First-principles data

Crystal, Case, Functional, Remark, Total electron-impact ionization cross section at 12 eV [Å²], Total electron-impact ionization cross section at 15 eV [Å²], Total electron-impact ionization cross section at 20 eV [Å²], Total electron-impact ionization cross section at 30 eV [Å²], Total electron-impact ionization cross section at 50 eV [Å²], Total electron-impact ionization cross section at 70 eV [Å²]
gaseous Ni(OH)(hfac), name: (hexafluoroacetylacetonato)(hydroxo)nickel, binary-encounter-Bethe (BEB) theory on Hartree-Fock orbitals with an ωB97M-V threshold, not checked against measurements; its ionization threshold is unsure, 0.204, 0.831, 2.58, 7.73, 14.1, 17.0
gaseous C2H4, name: ethylene, binary-encounter-Bethe (BEB) theory on G0W0 levels//ωB97X-D3(BJ), not checked against measurements, 0.173, 0.668, 1.86, 3.72, 5.21, 5.50
gaseous SF4Br, name: bromotetrafluorosulfur, binary-encounter-Bethe (BEB) theory on G0W0 levels//ωB97X-D3(BJ), "not checked against measurements; a species has a lower, rearranged form", 0.0218, 0.675, 2.45, 5.90, 9.42, 10.7
gaseous ZnCl2(py), name: dichloro(pyridine)zinc, binary-encounter-Bethe (BEB) theory on G0W0 levels//ωB97X-D3(BJ), not checked against measurements, 0.783, 3.37, 7.86, 14.6, 20.4, 21.8
gaseous NClBr2, name: dibromochloroamine, binary-encounter-Bethe (BEB) theory on G0W0 levels//ωB97X-D3(BJ), not checked against measurements, 0.553, 2.51, 5.80, 10.0, 13.2, 13.6
gaseous AsCl2(SH), name: dichloro(sulfanyl)arsine, binary-encounter-Bethe (BEB) theory on G0W0 levels//ωB97X-D3(BJ), not checked against measurements, 0.557, 2.66, 6.42, 11.2, 14.6, 14.9
gaseous TaCpCl4, name: tetrachloro(cyclopentadienyl)tantalum, binary-encounter-Bethe (BEB) theory on G0W0 levels//ωB97X-D3(BJ), not checked against measurements, 1.20, 5.13, 12.2, 21.7, 28.9, 30.1